SevenNet-l3i5 (machine-learned potential) run on tetragonal ordered SrHf0.5Zr0.5O3 [I4/m, #87], (100) surface plane, 11.6 Å thick finished: γ_surf = 1.1 J m⁻²
DFT-PBEsol run on monoclinic ordered Cs0.5Rb0.5GeCl3 [Pm, #6] finished: Cs–neighbour distance averaged over the 10 closest atoms = 3.568 Å
PET-MAD-S 1.6 (machine-learned potential) run on monoclinic Nb4AsN3 [C2, #5] finished: ΔH_f = -0.8 eV/atom
DFT-r2SCAN run on monoclinic Nb2W3Mo2 [C2/m, #12], (100) surface plane, 4.9 Å thick finished: density of electronic states g(E) within roughly 0.2 eV on either side of the Fermi level = 1.230 states/eV per atom
DFT (LDA) run on hexagonal Ti3Se4 [P6_3/m, #176], (0001) surface plane, 7.1 Å thick finished: workfunction = 4.8 eV
PET-MAD-S 1.6 (machine-learned potential) run on InAlCTe [R3m] finished: elastic constant C44 = 10.88 GPa
LAK run on antiperovskite Gd3AlC finished: density of electronic states g(E) within roughly 0.4 eV on either side of the Fermi level = 0.359 states/eV per atom, spin polarization P close to the Fermi level = -15.72 %, largest on-site spin moment = 6.771 Bohr magnetons
DFT-PBEsol run on monoclinic Pb3Cd2Se5 [C2/m, #12], (010) surface plane, 6.0 Å thick finished: electron affinity (EA) = 3.7 eV
DFT-PBE run on TiVO4 [Cmmm], (100) surface, 6.5 Å film finished: γ_surf = 0.1 J m⁻²
DFT-PBEsol run on In3P2As [P3m1], neutral As vacancy, 24-atom cell finished: mean outward displacement of first-shell atoms from the defect site = -0.193 Å, largest displacement magnitude among host-lattice atoms = 0.343 Å
HSEsol run on trigonal Ga3SbAs2 [P3m1, #156], (11-20) surface plane, 10.4 Å thick finished: ionisation energy = 5.2 eV
HSE06@PBE run on MgHgZn3S5 [Cm], neutral S vacancy (next to 3 Hg and 1 Zn), 30-atom cell finished: calculated maximum gap around the Fermi energy = 2.534 eV, calculated highest occupied to lowest unoccupied eigenvalue gap = 2.534 eV
DFT-PBEsol run on tetragonal PtAu [P4/mmm, #123], (101) surface plane, 9.1 Å thick finished: γ_surf = 1.6 J m⁻²
rSCAN run on Sn2PbGeSi4O16 [Cm] finished: hole effective mass (harmonic mean over directions) = 1.570 m₀
r2SCAN+SOC run on tetragonal ThSiS [I4/mmm, #139] (remark: doubtful) finished: density of electronic states g(E) within roughly 0.4 eV on either side of the Fermi level = 0.171 states/eV per atom
PBE+D3(BJ) run on In2SeS [P-3m1], sheet, 1 layer finished: ΔH_f = -0.5 eV/atom